Calculated properties

r2SCAN+rVV10 run on alpha-LiFeO2-type InLiO2 finished: mean atomic volume = 10.7 Å^3/atom
DFT (r2SCAN) run on CoK3As2 (C2/m) finished: mean atomic volume = 30.3 Å^3/atom
DFT (PBE) run on ReVSc (Imma) finished: mean atomic volume = 16.9 Å^3/atom
DFT (r2SCAN) run on RbIn2Sn2As5 (P-4m2) finished: mean atomic volume = 30.1 Å^3/atom
DFT (r2SCAN) run on Ga2Hg5Ge2Se11 (P1) finished: mean atomic volume = 27.9 Å^3/atom
r2SCAN+rVV10 run on NaAgPb2F6 (R3) finished: mean atomic volume = 15.4 Å^3/atom
DFT (r2SCAN) run on Ag2PdBr2Cl4 (Pnnm) finished: mean atomic volume = 24.7 Å^3/atom
DFT (r2SCAN) run on Ag3KF3 (C2/m) finished: mean atomic volume = 16.5 Å^3/atom